DFT results

DFT-r2SCAN run on Ni solute atom in the Σ9 (221)/[1-10] symmetric tilt GB of face-centred cubic Ag, one impurity atom per 0.76 nm² (remark: this method missed its lab check) finished: minimum segregation energy over all sites, relative to a substitutional site in bulk Ag (negative if bound) = -0.05 eV